Simulation summary

With r2SCAN+rVV10, we obtain for amorphous (HfO2)0.788(Ta2O5)0.121(Al2O3)0.091 (remark: a learned potential made the glass) a mass density (ρ) of 8.489 g cm⁻³, a Young's modulus of 144 GPa, an average number of nearest neighbors per cation of 6.07, an average bond length of 2.051 Å and a ΔE_form of -3.51 eV/atom.
With r2SCAN+rVV10, we obtain for amorphous As24Te55Se21 (remark: a learned potential made the glass) a mass density (ρ) of 5.234 g cm⁻³, a Young's modulus of 17.4 GPa, a mean coordination number ⟨r⟩ of 2.34, an average bond length of 2.640 Å and a ΔE_form of 0.0759 eV/atom.
With r2SCAN+rVV10, we obtain for amorphous Ge40Sb20Te40 (at.%) (remark: a learned potential made the glass) a mass density (ρ) of 5.638 g cm⁻³, a Young's modulus of 32.6 GPa, a mean coordination number ⟨r⟩ of 3.10, an average bond length of 2.711 Å and a ΔE_form of 0.0811 eV/atom.
With r2SCAN+rVV10, we obtain for amorphous (Ta2O5)0.422(GeO2)0.344(Nb2O5)0.141(PbO)0.094 (remark: a learned potential made the glass) a mass density (ρ) of 6.210 g cm⁻³, a Young's modulus of 81.6 GPa, an average number of nearest neighbors per cation of 5.42, an average bond length of 1.981 Å and a ΔE_form of -2.68 eV/atom.